According to r2SCAN, Au2MgSrSi2 [P-3m1] has a c-axis resistivity scaling figure of merit (ρ0λ) of 18.74 10⁻¹⁶ Ω m².